Computed values

hexagonal CdS(101̄0)/tetragonal CdZnTe₂(100) [zincblende (110)] / r²SCAN+rVV10 with HSE06 band edges / valence band offset Ev(film) − Ev(substrate): -1.06 eV / conduction band offset Ec(film) − Ec(substrate): -0.40 eV
F-43m BP(110) on Pnnm RuP2(010) / r²SCAN+rVV10 with HSE06 band edges / valence band offset Ev(film) − Ev(substrate): 0.32 eV / conduction band offset Ec(film) − Ec(substrate): 1.22 eV
Cd₀.₉₃₇₅Mg₀.₀₆₂₅S/In₀.₄₃₇₅Ga₀.₅₆₂₅As, pseudomorphic on InP(110) / HSE06 with spin–orbit coupling / valence band offset Ev(first layer) − Ev(second layer): -1.470 eV / calculated bandgap of the first layer: 2.189 eV / calculated bandgap of the second layer: 0.601 eV
cubic ThO₂(110)/hexagonal MoS₂(0001) interface / r²SCAN+rVV10 / ideal work of separation (W_sep): 0.48 J/m2 / shortest nearest-neighbor distance across the interface: 3.15 Å / interfacial dipole energy: -0.41 eV
amorphous Ta0.7Y0.3O2.2 on Ge / r²SCAN (remark: a learned potential made the glass; this method failed its lab check) / density of the insulating layer: 6.645 g/cm3 / optical permittivity of the dielectric: 3.810
rhombohedral Bi₂Te₃(0001)/hexagonal Ba₄Ta₂O₉(0001) interface / r²SCAN+rVV10 / ideal work of separation (W_sep): 0.24 J/m2 / shortest nearest-neighbor distance across the interface: 3.49 Å / interfacial dipole energy: 1.43 eV
InP/CdS₀.₉₃₇₅Te₀.₀₆₂₅, pseudomorphic on InP(110) / HSE06 with spin–orbit coupling (remark: this method failed a lab check: barrier for electrons) / conduction band offset Ec(second layer) − Ec(first layer): -0.188 eV
CuPd(110)/La₂SiO₅(1̄01) / r²SCAN+rVV10 (remark: this method failed a lab check: a work of adhesion's change between two substrates) / separation work: 1.16 J/m2 / min(W_sep, 2γ_metal): 1.16 J/m2 / Young contact angle θY: 114 degrees
P4/mmm TiAl(101) on Fm-3m Cs2ZrCl6(111) / r²SCAN+rVV10 with HSE06 band edges (remark: this method failed a lab check: a barrier's change between two metals on one substrate) / electron barrier height: 0.49 eV / hole barrier height: 4.43 eV
Ti2N on GaAs(001) / r²SCAN / interfacial energy: 0.77 J/m2
tetragonal ZnGeAs₂(100)/cubic AlP(100), coincidence cell 2 / r²SCAN+rVV10 with HSE06 band edges (remark: not checked against measurements) / valence band offset Ev(film) − Ev(substrate): 1.22 eV / conduction band offset Ec(film) − Ec(substrate): -0.02 eV
hexagonal NbN(101̄0)/tetragonal Cu₂ZnSnSe₄(100) interface / r²SCAN+rVV10 / shortest nearest-neighbor distance across the interface: 3.22 Å / interfacial dipole energy: 0.26 eV